{"formula": "chlorine-passivated Si(100)-2×1 surface with a single Cl on every dimer atom", "case": "C atom (bonded to H and 2 N) of intact adsorbed imidazole, areal coverage of 0.85 per square nanometer", "xc": "r²SCAN on r²SCAN+rVV10 geometries", "remark": "a bond of the surface opens; less sure, as electrons probably drifted into a level that the hole pulls down", "atoms-in-molecules (AIM) charge on C with the core vacancy present and its charge counted [e]": -0.18, "extra electrons in the adsorbate's Bader volumes with the core hole relative to the ground state (overestimate of charge transfer)": 0.39}
{"formula": "α-cristobalite SiO2(101) terminated by 4.9 non-geminal single silanol groups per nm²", "case": "reaction O-Mg(C5H5)* + H2O → O-Mg(OH)* + CpH (co-reactant's ligand exchange; following O-H* + MgCp2 → O-Mg(C5H5)* + CpH; the grafted Mg is bonded to one O and one OH of the surface), A = 1.63 nm² per surface cell", "xc": "rev-vdW-DF2//r²SCAN+rVV10", "remark": "r2SCAN+rVV10 missed its lab check on barriers", "ΔE‡ (from the adsorbed state) [eV]": 0.55, "apparent activation energy (TS relative to the separated reactants) [eV]": -0.38, "ΔE‡_rev (adsorbed products) [eV]": 0.43, "Ea,overall incl. desorption (largest energy increase from any state to a later one) [eV]": 0.72}
{"formula": "thermal ALD recipe for Ir on Ir(111) (Ir(Me-amd)(CO)2 pulse, purge, CH3OH pulse, purge)", "case": "doses: 10 Pa for 2 s then 100 Pa for 10 s, with 5 s purges, Me-amd: N,N'-dimethylacetamidinate", "xc": "a mean-field microkinetic model on optB88-vdW//rev-vdW-DF2 (worse than guessing on published processes)", "remark": "this model missed its lab check; the model has no sink for the precursor's carbon, so any that stays limits growth; no growth of Ir, with solid C favoured; that may be false, as this functional puts deposition too far uphill", "net Ir GPC at 100 °C [atoms/nm²]": 0.089}
{"formula": "the gas-phase reaction Bi(NEt2)3 + H2O → Bi(NEt2)2(OH) + HNEt2", "xc": "transition-state theory on ωB97M(2)//PBE0-D3(BJ)", "remark": "not checked against measurements; the reactants first form a complex; the barrier from the reactants' complex may be much higher", "log10 of the rate per molecule in s⁻¹ at a co-reactant partial pressure of 100 Pa and 200 °C": 1.8, "log10 of the rate per molecule in s⁻¹ at a co-reactant partial pressure of 100 Pa and 300 °C": 1.8, "log10 of the rate per molecule in s⁻¹ at a co-reactant partial pressure of 100 Pa and 400 °C": 1.9}
{"formula": "the aqueous conversion of [Cu(C3H4N2)(H2O)2]⁺ (distorted T-shaped, singlet, ligand bound by 1 ring N, protonated at ring N) to [Cu(C3H4N2)(H2O)3]⁺ (tetrahedral, singlet, ligand bound by 1 ring N, protonated at ring N)", "case": "balanced by liquid water; ligand, in any protonation state: imidazole", "xc": "PBE0-D3(BJ)/SMD//B3LYP-D4 with no outer waters", "remark": "not checked against measurements", "standard Gibbs energy change at 25 °C [kJ mol⁻¹]": 10.9}
{"formula": "a-InGaZnO4 (cooling rate 270 K/ps)", "case": "Ga atom (bonded to 4 O; 3.50 Å from the defect) at an O vacancy holding two H (charge +2; as one H on metal and a hydroxyl; the missing O was bonded to 2 In and 1 Ga; nearest metals Ga at 1.8 Å, In at 2.4 Å, Zn at 2.9 Å, In at 3.0 Å and In at 3.7 Å)", "xc": "LAK on r²SCAN geometries", "remark": "such values missed their lab check; a learned potential made the glass", "gallium-71 quadrupolar coupling C_Q [MHz]": 22.1}
{"formula": "amorphous In-Zn oxide (In:Zn = 1:3)", "case": "O atom (bonded to 1 In and 3 Zn at 1.93 to 2.26 Å), defect-free, quenched sample 1", "xc": "DFT (r2SCAN)", "remark": "such values missed their lab check; a learned potential made the glass", "electric quadrupole coupling constant C_Q of the O-17 nucleus [MHz]": 3.15, "ηQ": 0.62}
{"formula": "(0001) surface of β-Si3N4 with 6.0 OH and 6.0 NH groups per square nanometre", "case": "reaction OH* + BuSH → SBu* + H2O (BuSH = butanethiol), A = 1.50 nm² per cell", "xc": "r²SCAN+rVV10", "remark": "not checked against measurements; the slab has a lower form", "ΔE, separated reactants → adsorbed products [eV]": 0.31, "overall reaction energy, separated reactants to separated products [eV]": 0.80, "overall reaction energy, separated reactants to separated products (annealed surface) [eV]": 0.40, "desorption energy of the gaseous by-product [eV]": 0.49}
{"formula": "Rh deposition on an Rh(111) substrate by thermal ALD with sequential exposures to Rh(CH2CHCH2)3 and then H2O2", "case": "doses: 10 Pa for 2 s then 100 Pa for 10 s, with 5 s purges", "xc": "a mean-field microkinetic model on r²SCAN+rVV10//rev-vdW-DF2 (worse than guessing on published processes)", "remark": "this model missed its lab check; depends on steps whose barriers are unknown; the model has no sink for the precursor's carbon, so any that stays limits growth; the slab's lower magnetic state isn't used; self-limited growth, with solid C favoured", "net Rh GPC at 200 °C [atoms/nm²]": 0.19}
{"formula": "SiOCN glass (H atomic fraction 11%, model stoichiometry Si40O40N18C10H14)", "case": "one CH4 molecule, most favorable site in one cell, center to nearest glass atom 2.6 Å before insertion, shortest contact after insertion 2.35 Å for H–H", "xc": "rev-vdW-DF2 on r²SCAN+rVV10 geometries", "remark": "not checked against measurements; the glass is a bond-switching model", "insertion energy (from the gas phase, negative when bound) [eV]": -0.37}
{"formula": "CCHCO* on Co(0001)", "xc": "RPBE//rev-vdW-DF2", "remark": "the same calculation in rev-vdW-DF2 missed its lab check", "formation energy E_f with respect to gaseous CH4, H2O and H2 [eV]": 5.56}
{"formula": "clean (0001)-oriented α-Al2O3 surface", "case": "reacted SiCl4 (split into Cl3Si (on Al and O) and Cl (on Al)), areal coverage of 0.73 per square nanometer", "xc": "r²SCAN on r²SCAN+rVV10 geometries", "remark": "other products may be lower", "vacuum level (VL) shift due to the adsorbate, referenced to the adsorbate-free surface [eV]": 0.77}